Calculated properties

| Formula | Case | Theory | Remark | Result |
|---|---|---|---|---|
| bare Ru(0001) | tris(dimethylamino)silane adsorbed on a full inhibitor layer of (dimethylamino)trimethylsilane (bound by SiMe3(NMe2) → SiC5H14N* + ½ H2; 1.9 per nm²), 1.57 nm² cell | transition-state theory on optB88-vdW//r2SCAN+rVV10 | not checked against measurements; with estimated vibrations | log10 of the rate constant of molecular desorption in s⁻¹ (150 °C) 11.2; log10 of the rate constant of molecular desorption in s⁻¹ (250 °C) 12.6 |
| monoclinic hafnium oxide | complex formed by a Mg-for-Hf substitution and a C-for-O substitution, lowest formation energy configuration for each q | hybrid DFT (HSE06) | the supercell may bias an open shell's anisotropy; not checked against measurements | lowest principal value of the elastic dipole (positive if it expands the crystal) (charge 0) -3.6 eV; middle principal value of the elastic dipole (positive if it expands the crystal) (charge 0) -0.3 eV; highest principal value of the elastic dipole (positive if it expands the crystal) (charge 0) 7.4 eV |